Task: estimate the optB88-vdW result for a (110)-oriented MgPtPdAl surface (space group #216) (8.7 Å thick film).
Answer: computed band gap 0.0 eV

Q: What does DFT-PBEsol give for ZrRhPdNi (space group #47)?
A: The lattice parameter along the a axis is 3.818 Å, the b-axis length is 3.820 Å and the unit-cell edge length c is 3.957 Å.